Computed values

| compound | space group | case | method | remark | result |
|---|---|---|---|---|---|
| wurtzite AlN | P63mc | Ge on Al's site next to Hf on Al's site, charge +1, spin 1/2, about C1 symmetry, nucleus: N with 3 Al at 1.89 to 1.91 Å and 1 Ge at 1.92 Å, 1.92 Å from the atom with the most spin | r²SCAN on HSE06 geometries | this charge is never the stable one; in a test radical the isotropic part was over 25% off the all-electron value | a_iso(¹⁴N) 40.9 MHz; ¹⁴N anisotropic hyperfine constant b (A∥ = a + 2b) 3.65 MHz |
| h-boron nitride | P63/mmc, no. 194 | Be substitutional on B (Be_B), at the measured lattice, charge 0, spin 1/2, about C2v symmetry, nucleus: N with 3 B at 1.44 to 1.45 Å, 2.45 Å from the atom with the most spin, mean of 2 alike | hybrid DFT (HSE06) | - | a_iso(¹⁴N) 1.89 MHz; ¹⁴N anisotropic hyperfine constant b (A∥ = a + 2b) 2.54 MHz; ¹⁴N nuclear quadrupole coupling constant -0.46 MHz; asymmetry parameter of the electric-field-gradient (EFG) tensor 0.70; spin-up minus spin-down electron count in the atom's Voronoi cell 0.048 electrons; s-projected spin magnetization within the atom's PAW sphere 0.001 electrons |
| wurtzite gallium(III) nitride | - | B substitutional on Ga paired with a Mn substitutional on Ga (B_Ga–Mn_Ga), charge -1, spin 5/2, about C1 symmetry, nucleus: N with 3 Ga at 1.91 Å and 1 Mn at 2.08 Å, 2.08 Å from the atom with the most spin | hybrid DFT (HSE06) | - | a_iso(¹⁴N) 1.54 MHz; ¹⁴N anisotropic hyperfine constant b (A∥ = a + 2b) 0.35 MHz; ¹⁴N nuclear quadrupole coupling constant -1.57 MHz; asymmetry parameter of the electric-field-gradient (EFG) tensor 0.06; spin-up minus spin-down electron count in the atom's Voronoi cell 0.065 electrons; s-projected spin magnetization within the atom's PAW sphere 0.002 electrons |
| cubic yttrium(III) oxide | - | Ge substitutional on Y paired with a N substitutional on O (Ge_Y–N_O), charge +3, spin 1/2, on the Y site with 6 O at a mean 2.28 Å, about C1 symmetry, nucleus: N with 1 O at 1.35 Å, 1 Ge at 1.90 Å and 1 Y at 3.13 Å, part of the defect and with the most spin | PBEsol on HSE06 geometries | - | a_iso(¹⁴N) 18.9 MHz; ¹⁴N anisotropic hyperfine constant b (A∥ = a + 2b) 33.1 MHz; ¹⁴N nuclear quadrupole coupling constant -3.84 MHz; spin-up minus spin-down electron count in the atom's Voronoi cell 0.662 electrons |